crystal; theory; interfacial work of separation [J/m²]; shortest interatomic distance across the interface [Å]; CPD [eV]
Fm-3m Au(100) on Fm-3m HfN(100); r2SCAN+rVV10; 2.61; 2.74; 3.04